| Formula | System | Method | Remark | Surface reaction energy ΔE, each adsorbate in its own cell [eV] |
|---|---|---|---|---|
| N2H4* → 2 NH2* on I-precovered Mo(321) (6.3 I/nm²) | cell cross-section 1.11 nm^2 | RPBE//rev-vdW-DF2 | not checked against measurements | -2.61 |